HfO2 [Pbcn], compare: structure by RPBE against the same structure relaxed again => energy in RPBE above the lower structure in its try's report -1 meV per atom
orthorhombic ZnBaOS [Cmcm, orthorhombic] by HSE06 => formation energy -1.93 eV per atom
Mo4TcSi3 [I4/mcm] by r²SCAN => volume 14.0 Å³ per atom
Li2MnCO3F2 [No. 55] by r²SCAN => density 3.14 g/cm³, energy above competing phases 59 meV/atom, cohesive energy 5.02 eV/atom
orthorhombic ordered LiVSe<sub>0.5</sub>S<sub>1.5</sub> [Pmc2<sub>1</sub>, orthorhombic] by HSE06 => theoretical least direct gap 1.44 eV, theoretical band gap with spin-orbit coupling 1.40 eV
trigonal Y<sub>2</sub>SeI<sub>2</sub> [P-3m1, trigonal] by r2SCAN+rVV10 => ratio of the second-greatest to the greatest of the three principal plasma energies 1, share of sunlight that a flat surface absorbs 55 %, transmittance of daylight through a film 200 nm thick 0.00 %, plasmonic quality −ε1/ε2 at 555 nm 0.00, reflectance at 555 nm 24 %, contrast of the reflectance between polarisations at 555 nm 27 points
monoclinic HfCa<sub>3</sub>Si<sub>2</sub>O<sub>9</sub> [P2<sub>1</sub>/c, monoclinic], temperature: 300 by Boltzmann equation in PET-MAD, on a structure that the potential relaxed and DFT didn't => share of the lattice thermal conductivity that is tunnelling between modes at 300 K by the Boltzmann equation in a learned potential 34.50 %, share of the heat-carrying phonons' scattering that is by four-phonon collisions at 300 K by the Boltzmann equation in a learned potential 9.1 %, free path beyond which half of the heat is carried at 300 K by the Boltzmann equation in a learned potential 15.8 nm, lattice thermal conductivity along a at 300 K by the Boltzmann equation in a learned potential 2.41 W/(m K), lattice thermal conductivity along b at 300 K by the Boltzmann equation in a learned potential 1.61 W/(m K), lattice thermal conductivity along c at 300 K by the Boltzmann equation in a learned potential 1.87 W/(m K)
cubic AcOF [F-43m, cubic], temperature: 300 by Boltzmann equation in the hybrid HSE06 => mean lattice thermal conductivity at 300 K by the Boltzmann equation in HSE06 9.97 W/(m K), lattice thermal conductivity in its worst direction at 300 K by the Boltzmann equation in HSE06 9.97 W/(m K), ratio of the best direction's lattice thermal conductivity to the worst's at 300 K by the Boltzmann equation in HSE06 1.00, mean width of the phonons, as a share of their frequency, at 300 K by the Boltzmann equation in HSE06 2.32 %, share of the lattice thermal conductivity that is tunnelling between modes at 300 K by the Boltzmann equation in HSE06 1.74 %
BeScAlTiO6 [Pna21] by r²SCAN => density 3.84 g/cm³, energy above competing phases 80 meV/atom, cohesive energy 6.63 eV/atom
tetragonal AgSrTeF [P4/nmm, tetragonal] by r²SCAN => shear modulus 23 GPa, Young's modulus 60 GPa
monoclinic BiBeCs<sub>4</sub>As [P2<sub>1</sub>/m, monoclinic] by r2SCAN+rVV10 => magnetic moment 0.00 μB per atom
marcasite-type RuP2 [Pnnm] by derived from AMSET without the carriers' screening of phonons (r2SCAN's bands fitted to HSE06's, with spin-orbit coupling), and from the phonons' Boltzmann equation (r2SCAN) => peak figure of merit with holes at 600 K for the lattice scaled from 300 K 0.19